- ZrIr2 in I41/amd: r2SCAN imaginary part of the interband dielectric function at 0.5 eV 69, imaginary part of the interband dielectric function at 0.75 eV 31, imaginary part of the interband dielectric function at 1 eV 30, imaginary part of the interband dielectric function at 1.25 eV 24, imaginary part of the interband dielectric function at 1.5 eV 20, imaginary part of the interband dielectric function at 2 eV 31